At the DFT (PBEsol) level, a (0001) slab of Sc2O3 (scandia) (P-3m1, trigonal) (5.5-Å-thick slab) shows an ionization energy of 7.12 eV. At the r2SCAN meta-GGA level, a (11-20) slab of HgZnSeTe (P3m1, trigonal) (12.9-Å-thick slab) shows an ionization energy of 5.53 eV. At the DFT (PBEsol) level, a (111) slab of Mg3P2 (magnesium phosphide) (Pn-3m, cubic) (6.9-Å-thick slab) shows an ionization energy of 4.27 eV. According to r2SCAN meta-GGA, a (100) slab of SrCl2 (strontium chloride) (Pnnm, orthorhombic) (9.9-Å-thick slab) has an ionization energy of 7.77 eV. At the DFT (PBEsol) level, a (100) slab of cubic germanium telluride (Fm-3m, cubic) (6.0-Å-thick slab) shows an ionization energy of 4.02 eV. According to LAK, a sheet of WMoTeS3 (remark: doubtful) has an ionization energy of 4.98 eV. According to HSE06@PBE, a (110)-oriented film of InAs (indium arsenide) (approximately 9 Å thick, with P on the outermost As sites) has an ionization energy of 5.47 eV. According to HSE06@PBE, a sheet of 2H-WTe2 (P63/mmc) (4 layers) has an ionization energy of 4.73 eV. Experiment gives HgTe (F-43m) an ionisation energy of 5.5 eV (photoelectric threshold). At the DFT (PBEsol) level, a (10-10) slab of wurtzite mercury telluride (P63mc, hexagonal) (12.0-Å-thick slab) shows an ionization energy of 4.88 eV. At the DFT-LDA level, a (010) slab of ordered In0.5Ga0.5N (Pmc21, orthorhombic) (17.5-Å-thick slab) shows an ionization energy of 5.49 eV. At the PBE+D3(BJ) level, the (11-20) surface of LiAlS2 (R3m) (3.8 Å film) shows an ionization energy of 6.66 eV. According to PBE+D3(BJ), a free-standing 2D crystal of HfPt2SSe5 (Cm, monoclinic) (1-layer slab) (remark: doubtful) has an ionization energy of 5.39 eV. According to HSE06 hybrid DFT, a (100) slab of Cu3BrI2 (Imm2, orthorhombic) (4.2-Å-thick slab) has an ionization energy of 5.68 eV. At the PBE+D3(BJ) level, a free-standing 2D crystal of InSbSTe2 (R3m, rhombohedral) (1-layer slab) (remark: doubtful) shows an ionization energy of 5.45 eV. At the DFT (PBEsol) level, a (10-10) slab of scandium indium gallium oxide Sc2InGaO6 (P-3m1, trigonal) (5.8-Å-thick slab) shows an ionization energy of 5.93 eV. According to DFT (PBEsol), a (11-20) slab of Al3As2Sb (P3m1, trigonal) (6.2-Å-thick slab) has an ionization energy of 5.15 eV.